## CaMo2O4 [Fd-3m]
HSE06 results
ε∞: 4.43
index of refraction: 2.10
optical anisotropy Δn: 0.000
normal-incidence reflectivity from ε∞: 0.126
electronic contribution to the polarizability: 12.2 Å³ per formula unit

## O3-type NaCrO2
HSE06 results
ε∞: 3.80
index of refraction: 1.95
optical anisotropy Δn: 0.334
normal-incidence reflectivity from ε∞: 0.104
electronic contribution to the polarizability: 4.68 Å³ per formula unit

## Sr2BiAlS5 [Cmc21, No. 36]
HSE06 results
ε∞: 5.73
index of refraction: 2.39
optical anisotropy Δn: 0.203
normal-incidence reflectivity from ε∞: 0.169
electronic contribution to the polarizability: 32.4 Å³ per formula unit

## alpha-Mn3O4
r2SCAN+U and HSE06 results
ε∞: 4.70
ε_ionic: 6.19
index of refraction: 2.17
optical anisotropy Δn: 0.290
normal-incidence reflectivity from ε∞: 0.136
electronic contribution to the polarizability: 10.4 Å³ per formula unit
experiment: refractive index = 2.46, size of the birefringence = 0.31 (hausmannite, at 589 nm)

## β-MgCl2 [P-3m1]
HSE06 results
ε∞: 2.76
index of refraction: 1.66
optical anisotropy Δn: 0.070
normal-incidence reflectivity from ε∞: 0.062
electronic contribution to the polarizability: 5.84 Å³ per formula unit
experiment: MgCl2 (chloromagnesite): refractive index = 1.675 (at 589 nm, single value)

## ErAgP2Se6 [P-31c, No. 163]
r2SCAN and r2SCAN+rVV10 results
ε∞: 6.92
ε_ionic: 4.39
index of refraction: 2.63
optical anisotropy Δn: 0.464
normal-incidence reflectivity from ε∞: 0.202
electronic contribution to the polarizability: 39.9 Å³ per formula unit

## Ag3TaSe2S2 [Cmm2, No. 35]
HSE06 results
ε∞: 4.61
index of refraction: 2.15
optical anisotropy Δn: 0.025
normal-incidence reflectivity from ε∞: 0.133
electronic contribution to the polarizability: 29.2 Å³ per formula unit

## C3H12Li2N6O7S [C2/c, No. 15]
HSE06 results
ε∞: 2.35
index of refraction: 1.53
optical anisotropy Δn: 0.089
normal-incidence reflectivity from ε∞: 0.044
electronic contribution to the polarizability: 20.5 Å³ per formula unit

## TlMnAs3S6 [P31c, No. 159]
HSE06 results
ε∞: 6.05
index of refraction: 2.46
optical anisotropy Δn: 0.409
normal-incidence reflectivity from ε∞: 0.178
electronic contribution to the polarizability: 40.7 Å³ per formula unit

## SrBi6O4(PO4)4 [P-1, No. 2]
HSE06 results
ε∞: 3.99
index of refraction: 2.00
optical anisotropy Δn: 0.057
normal-incidence reflectivity from ε∞: 0.111
electronic contribution to the polarizability: 50.8 Å³ per formula unit

## Ba3WO6 [Fm-3m]
HSE06 results
ε∞: 3.97
index of refraction: 1.99
optical anisotropy Δn: 0.000
normal-incidence reflectivity from ε∞: 0.110
electronic contribution to the polarizability: 20.6 Å³ per formula unit

## La3BiO6 [R-3]
HSE06 results
ε∞: 4.21
index of refraction: 2.05
optical anisotropy Δn: 0.044
normal-incidence reflectivity from ε∞: 0.119
electronic contribution to the polarizability: 22.4 Å³ per formula unit

## ZnSe2O5 [Pbcn, No. 60]
HSE06 results
ε∞: 3.64
index of refraction: 1.91
optical anisotropy Δn: 0.040
normal-incidence reflectivity from ε∞: 0.098
electronic contribution to the polarizability: 12.0 Å³ per formula unit

## CmCl3 [P63/m, No. 176]
r2SCAN and HSE06 results
ε∞: 3.64
ε_ionic: 5.83
index of refraction: 1.91
optical anisotropy Δn: 0.090
normal-incidence reflectivity from ε∞: 0.097
electronic contribution to the polarizability: 11.3 Å³ per formula unit

## ScF3 [R-3c, No. 167]
HSE06 results
ε∞: 2.04
index of refraction: 1.43
optical anisotropy Δn: 0.002
normal-incidence reflectivity from ε∞: 0.031
electronic contribution to the polarizability: 3.92 Å³ per formula unit
experiment: ScF3 (Pm-3m): refractive index = 1.401 (at 589 nm, only one index listed)

## K3LiSi4 [Pnma, No. 62]
HSE06 results
ε∞: 5.68
index of refraction: 2.38
optical anisotropy Δn: 0.201
normal-incidence reflectivity from ε∞: 0.167
electronic contribution to the polarizability: 33.1 Å³ per formula unit

## La2ZrS5 [Pnma, No. 62]
HSE06 results
ε∞: 7.65
index of refraction: 2.77
optical anisotropy Δn: 0.095
normal-incidence reflectivity from ε∞: 0.220
electronic contribution to the polarizability: 29.2 Å³ per formula unit

## Ca4O3F2 [C2/m, No. 12]
HSE06 results
ε∞: 2.69
index of refraction: 1.64
optical anisotropy Δn: 0.076
normal-incidence reflectivity from ε∞: 0.059
electronic contribution to the polarizability: 11.8 Å³ per formula unit

## BaDyFe2O5 [Pmma]
HSE06 results
ε∞: 4.76
index of refraction: 2.18
optical anisotropy Δn: 0.108
normal-incidence reflectivity from ε∞: 0.138
electronic contribution to the polarizability: 15.5 Å³ per formula unit

## MgZnRhO4 [Imma, No. 74]
HSE06 results
ε∞: 5.22
index of refraction: 2.28
optical anisotropy Δn: 0.359
normal-incidence reflectivity from ε∞: 0.153
electronic contribution to the polarizability: 10.5 Å³ per formula unit

## PaOBr3 [C2/m, No. 12]
HSE06 results
ε∞: 3.87
index of refraction: 1.97
optical anisotropy Δn: 0.141
normal-incidence reflectivity from ε∞: 0.106
electronic contribution to the polarizability: 16.8 Å³ per formula unit

## orthorhombic LuCrO3
HSE06 results
ε∞: 4.61
index of refraction: 2.15
optical anisotropy Δn: 0.040
normal-incidence reflectivity from ε∞: 0.133
electronic contribution to the polarizability: 6.94 Å³ per formula unit

## Ag2W2O7 [P-1]
r²SCAN results
ε∞: 5.01
ε_ionic: 9.09
index of refraction: 2.24
optical anisotropy Δn: 0.194
normal-incidence reflectivity from ε∞: 0.146
electronic contribution to the polarizability: 20.5 Å³ per formula unit

## K2MnP2S6 [P21/c, No. 14]
HSE06 results
ε∞: 4.04
index of refraction: 2.01
optical anisotropy Δn: 0.251
normal-incidence reflectivity from ε∞: 0.113
electronic contribution to the polarizability: 31.9 Å³ per formula unit